Formula	Space group	System	Theory	Remark	WF [eV]
IrPTe(001) slab	P21/c	film thickness 6.0 Å	optPBE-vdW	-	4.93
FeZn(101) slab	P4/mmm	film thickness 10.5 Å	HISS	doubtful: the cells may be in different spin or electronic states, so their differences needn't come from the stated change	4.65
Nb4InTe4Se4(001) slab	F-43m	film thickness 16.5 Å	HSE	-	5.29
Ca3ZnAl3Sn2	P-62m	(10-10) surface, 12.6 Å film	LDA	-	3.19
BaCa4Zn(110) slab	P4/mmm	film thickness 5.4 Å	HSE	-	2.61
InNiSb(110) slab	F-43m	film thickness 6.6 Å	LDA	-	4.61
Zr3Ni	Cmcm	(100) surface, 8.0 Å film	HSE	-	3.26
CaPdMnGe2	I-4m2	(100) surface, 6.2 Å film	MS0	-	3.79
Nb4NiAs	P4/mcc	(101) surface, 5.8 Å film	GGA-PBEsol	-	4.05
L12 TiAl3	Pm-3m	(111) surface, 4.6 Å film	rev-vdW-DF2	-	4.43
MoVS4	-	neutral S-site vacancy (v_S) (next to 2 Mo and 1 V) in a sheet, supercell of 36 atoms	r²SCAN	-	5.89
Nb5Mo4Fe(110) slab	P4/mmm	film thickness 9.0 Å	HISS	doubtful	4.59
MgLaPdSi2(100) slab	I-4m2	film thickness 6.3 Å	optB88-vdW	-	4.03
Zr4Ag3	I4/mmm	(100) surface, 8.4 Å film	HSE	-	3.31
W7Co6(10-11) slab	R-3m	film thickness 12.2 Å	GGA-PBEsol	-	4.66
ordered Hf0.6Zr0.4S1.6Te0.4	-	Nb on the Zr site (NbZr) (next to 6 S) in a sheet, on 1 of 4 sublattice sites	HSE	-	5.13